When the (100) surface of TiSiO4 (P-421m) (4.4 Å film) is calculated with DFT-HSE06, the theoretical direct band gap is 5.066 eV.

We ran SCAN+rVV10 on BaAgBiSe₃ (P2₁/m) and found that its theoretical direct band gap is 0.985 eV.

We ran r2SCAN+D4 on a (11-20)-oriented surface of Hg₃S₂Se (P3m1) (4.2 Å film) and found that its theoretical direct band gap is 1.422 eV.

When WMoTe₄ (Cmm2) is calculated with rev-vdW-DF2, the theoretical direct band gap is 1.053 eV.